Calculated properties

crystal  space group  system  method  remark  result
HfNi2Si2  I4/mmm  -  r²SCAN  -  lattice constant a 3.724 Å; lattice constant c 9.620 Å
HfPdCu  I4mm  (110) surface, 7.1 Å film  r²SCAN+SOC  -  density of states within about 0.2 eV of the Fermi level 0.629 states/eV per atom
Ti2VGe6 (001) surface  C222  13.4 Å thick film  WC  doubtful: it includes the strain energy of another functional's geometry  surface energy 1.68 J/m2
Sc2ZrO (100) surface  Cmmm  7.2 Å thick film  PBEsol  -  density of states within about 0.2 eV of the Fermi level 1.125 states/eV per atom
ZrTiB4  P6/mmm  (11-20) surface, 4.6 Å film  HSE12s  doubtful: it includes the strain energy of another functional's geometry  surface energy 3.93 J/m2
CuInAl4O8  F-43m  -  SOGGA11-X  -  calculated gap between filled and empty levels 3.985 eV
Y2CuTe (100) surface  Cmcm  8.1 Å thick film  WC  -  density of states within about 0.2 eV of the Fermi level 0.949 states/eV per atom
In3AlAs2Sb2  Cm  Se_{Sb} defect (site 1 of 4), 1 out of 8  HSE06  -  calculated widest gap near the Fermi level 0.230 eV; calculated gap between filled and empty levels 0.000 eV
La7LuSi8O28  P1  -  r²SCAN  -  volume 13.5 Å³/atom
Hf5Si3  P6_3/mcm  Bi_{Si} defect, 1 out of 12  r²SCAN  -  lattice constant a 7.914 Å; lattice constant c 5.513 Å; mean distance from the doped site to its 11 nearest neighbours 2.995 Å; change in volume per atom 2.139 %
FeCo6Pd  P3m1  (11-20) surface, 6.3 Å film  PBEsol  -  surface energy 2.53 J/m2
Pb2SBr2  Cmcm  2D form, 1 layer thick  HSE06  -  calculated smallest direct gap 2.869 eV